DFT results

According to transition-state theory on optB88-vdW//r2SCAN+rVV10 (no better than guessing on published processes), the initial uptake of RuO4 after the inhibitor hexafluoroacetylacetone (enol) (100 Pa; a full layer wherever it stays) on clean Ru(0001) compared with amorphous SiO2 with an OH density of 4.1 nm⁻² (precursor at 10 Pa) (remark: r2SCAN+rVV10 missed its lab check on sticking probabilities; first steps on ideal surfaces, not a film's selectivity; one patch of a glass that a learned potential made; the limits are for a further step that takes 1 s or no time; the slab has a lower form; this approach missed its lab check on selectivity; uptake on Ru(0001) is rough) has a lower bound on the orders of magnitude by which uptake is faster on Ru(0001) than on SiO2 at 150 °C of 3.1, a lower bound on the orders of magnitude by which uptake is faster on Ru(0001) than on SiO2 at 250 °C of 2.7, a lower bound on the orders of magnitude by which uptake is faster on Ru(0001) than on SiO2 at 350 °C of 2.4, an upper limit of the common logarithm of the uptake rate on Ru(0001) divided by that on SiO2, 150 °C of 15.2, an upper limit of the common logarithm of the uptake rate on Ru(0001) divided by that on SiO2, 250 °C of 14.7 and an upper limit of the common logarithm of the uptake rate on Ru(0001) divided by that on SiO2, 350 °C of 14.4.